DFT results

Formula, System, Theory, Remark, Energy relative to the polar form [meV per 4-atom cell]
Janus monolayer of SnS-type Sn₂SeTe with the SnSe half above and the SnTe half below, "polar displacement along the zigzag axis, polar-form lattice", LDA, not checked against measurements, 5.68